DFT results

formula	system	functional	remark	result
bare TiN(100) surface	Mo(CO)6 adsorbed on a full inhibitor layer of pyridine (bound by pyridine → C5H4N* + ½ H2; 4.5 per nm²), less one molecule per cell,, surface cell area 1.78 nm²	optB88-vdW//r2SCAN+rVV10	not checked against measurements; its electronic state is in doubt	molecular adsorption energy (negative if bound) -0.66 eV
amorphous HfO2 surface with an OH density of 6.7 nm⁻²	HfCl4 adsorbed on a full inhibitor layer of 1,3-dimethylimidazol-2-ylidene (bound by IMe + H* → C5H9N2*; 0.8 per nm²), supercell area 1.19 nm², p_gas = 10 Pa	transition-state theory on r2SCAN+rVV10	not checked against measurements; one patch of a glass that a learned potential made; with estimated vibrations	log10 of the equilibrium fractional coverage of the molecular (non-dissociated) precursor state at 250 °C, ignoring its reactions 0.0
pristine W(110)	reaction MoCl5 → MoCl4* + Cl* at a full inhibitor layer of butylsilane (bound by SiH3(nBu) → SiC4H11* + ½ H2; 4.7 per nm²), supercell area 1.48 nm², p_gas = 10 Pa	transition-state theory on r2SCAN+rVV10	not checked against measurements; from a constrained structure, not a true saddle; other bonds change too; the adsorbed precursor is ionized, so this holds only at about one per cell; the inhibitors move aside, over an unknown barrier; the top is only an upper limit; the top may be a constrained point on the way into the layer; with estimated vibrations	log10 A (s⁻¹), reaction from the adsorbed state, 400 °C 12.2; decadic logarithm of the rate coefficient in s⁻¹ for reaction out of the adsorbed state at 400 °C 4.4
pristine Cu(110)	MoCl5 adsorbed on a full inhibitor layer of butanethiol (bound by BuSH → C4H9S* + ½ H2; 5.6 per nm²), surface cell area 1.08 nm²	transition-state theory on r2SCAN+rVV10	not checked against measurements; the adsorbed precursor has a lower state, perhaps behind a barrier; the adsorbed precursor is ionized, so this holds only at about one per cell; with estimated vibrations	base-10 logarithm of the Arrhenius A factor for non-dissociative desorption in s⁻¹ at 400 °C 16.8
amorphous SiO2 surface with an OH density of 4.1 nm⁻²	reaction O-[C3H9Si]* + Si(OH)(OtBu)3 → O-Si(OtBu)3* + [C3H9Si]OH (Si(OH)(OtBu)3 = tris(tert-butoxy)(hydroxy)silane) at a full inhibitor layer of (dimethylamino)trimethylsilane (bound by SiMe3(NMe2) + H* → SiC3H9* + C2H7N; 2.8 per nm²), less one molecule per cell,, supercell area 1.45 nm², p_gas = 10 Pa	transition-state theory on ωB97M-V//r2SCAN+rVV10	not checked against measurements; a higher saddle may lie on the way; one patch of a glass that a learned potential made; the slab has a lower form; with estimated vibrations	decadic logarithm of the rate coefficient in s⁻¹ for reaction out of the adsorbed state at 250 °C -18.5
pristine Ru(0001)	H2 adsorbed on a full inhibitor layer of CF3COOH (bound by CF3COOH → C2O2F3* + ½ H2; 6.3 per nm²), supercell area 1.57 nm², p_gas = 10 Pa	transition-state theory on optB88-vdW//r2SCAN+rVV10	r2SCAN+rVV10 missed its lab check on layers' densities and losses	log10 of the equilibrium fractional coverage of the molecular (non-dissociated) precursor state at 250 °C, ignoring its reactions -7.1